DFT results

Formula & System & Method & Remark & Initial-state O 1s core-level shift (CLS) from the mean O binding energy in the defect-free film [eV] & Initial-state contribution to the O 1s binding energy shift, referenced to the same atom with no defect present [eV] \\
\hline
amorphous phase of InGaZnO4 (270 K/ps quench) & O atom (bonded to 1 In, 1 Ga and 1 Zn; 3.27 Å from the defect) at an O vacancy holding two H (charge +2; as one H on metal and a hydroxyl; the missing O was bonded to 2 Ga and 1 Zn; nearest metals Ga at 1.8 Å, Zn at 1.9 Å, Ga at 2.4 Å, In at 2.8 Å and Zn at 3.6 Å) & DFT (r2SCAN) & not checked against measurements; a learned potential made the glass; includes a lasting rearrangement of the glass; without the cell's charged background, about 0.2 eV higher per unit of positive charge; with the core hole its sign may differ & 0.04 & -0.23 \\